According to GGA-PBE, ordered Hf<sub>0.25</sub>Zr<sub>0.25</sub>Ti<sub>0.5</sub>O<sub>2</sub> [Pmmm] (remark: doubtful: the cell and its end members may not have kept one structure) has an energy of mixing from ZrTiO4 and HfTiO4 in the Pmmm structure of -0.479 meV/atom. At the LDA level, PdNi [C2/m] shows a density of states within about 0.2 eV of the Fermi level of 1.605 states/eV per atom, a mean Fermi velocity of 2.297 10⁵ m/s, a spin polarisation near the Fermi level of -76.10 % and a largest spin moment on one atom of 0.773 μB. According to GFN1-xTB (tight binding), ordered Sn<sub>0.25</sub>Si<sub>0.25</sub>Ge<sub>0.5</sub> [P-4m2] has a shear modulus (Hill average) of 27.28 GPa, a Young's modulus (Hill average) of 72.73 GPa, an energy of mixing from SiGe and SnGe in the F-43m structure of -32.10 meV/atom, a Poisson's ratio (Hill average) of 0.333, a longitudinal speed of sound in a polycrystal of 4.761 km/s and a transverse speed of sound in a polycrystal of 2.383 km/s. According to GGA-PBEsol, Sn<sub>2</sub>PbSi [P2<sub>1</sub>/m] has a volume of 32 Å³ per atom. According to GGA-PBEsol, CsBSe<sub>3</sub> [P2<sub>1</sub>/c] has an energy of formation of -0.6 eV per atom. According to PW91, a two-dimensional crystal of rhombohedral WS<sub>2</sub> (N = 3 layers) (remark: doubtful) has an electron affinity of 3.9 eV. According to GGA-PBE, a neutral As monovacancy in ordered NbAs<sub>0.5</sub>P<sub>0.5</sub> [Imm2] (36 atoms/cell) has a density of states within about 0.4 eV of the Fermi level of 0.408 states/eV per atom. According to GGA-PBE, the (110) facet of LiAg<sub>2</sub>Ge [Fm-3m] (thickness t = 4.5 Å) has a mean distance to the nearest neighbour of 2.690 Å, a distance between the film's outermost nuclei of 2.666 Å and a shortest distance between two atoms of 2.653 Å. At the GGA-PBE level, the (11-20) facet of InAlS<sub>3</sub> [R3c] (thickness t = 12.6 Å) (remark: doubtful: it includes the strain energy of another functional's geometry) shows a surface energy of 0.5 J/m². According to r²SCAN, the (100) facet of ZrOSe [P4/nmm] (thickness t = 7.3 Å) has an ionization potential of 5.4 eV. At the GGA-PBEsol level, the (100) facet of ZrNiSi<sub>2</sub> [Pmn2<sub>1</sub>] (thickness t = 7.7 Å) shows a surface energy of 1.6 J/m². At the GGA-PBE level, the (110) facet of ordered Zr<sub>0.5</sub>Ti<sub>0.5</sub>Si<sub>2</sub> [F222] (thickness t = 6.4 Å) shows a work function of 4.0 eV. At the GGA-PBE level, a two-dimensional crystal of TaSnSe<sub>4</sub> [C2/m] (N = 2 layers) shows a density of states within about 0.2 eV of the Fermi level of 0.278 states/eV per atom. According to GGA-PBEsol, TiGeO<sub>4</sub> [Cmmm] has a calculated smallest direct gap of 1.213 eV. According to r2SCAN+D3(BJ), ordered In<sub>0.25</sub>Ga<sub>0.625</sub>Al<sub>0.125</sub>Se [P3m1] has a lattice constant a of 3.815 Å and a lattice constant c of 32.73 Å. At the PET-OMat-S (machine-learned potential) level, Ti substituting for In in cubic spinel CdIn<sub>2</sub>O<sub>4</sub> (1-in-8 replacement) shows a substitution energy of -3.4 eV.